DFT results

We ran AM05 on Tl3Sr2BaS3Cl3 (Cm) (+1% equibiaxial strain in (001)) and found that its calculated bandgap energy is 2.59 eV.
We ran PBEsol on AgCuZn2 (I4/mmm) and found that its cell volume per atom is 13.8 Å3/atom.